DFT results

formula  space group  functional  remark  bulk modulus K [GPa]
SrPdSn2Si  I4mm  PET-OMat-S (machine-learned potential)  -  62
Ti4NiCu  P4/mmm  EAM (force field)  doubtful: it relaxed to a cell whose proportions differ from the given one's by over 8%  114
CsCu3SSe  P3m1  HSE06  -  13
Cd5ZnS4Se2  P3m1  PET-OMAD-S+D3(BJ) (machine-learned potential)  -  63
In5GaAs6  C222  PBEsol  -  57
Ga2Al3As3Sb2  Imm2  PBEsol  -  62
Mg2SnGeO6  R3  PBEsol  -  162
In6GaAlP8  R3m  PET-OMAD-S (machine-learned potential)  -  69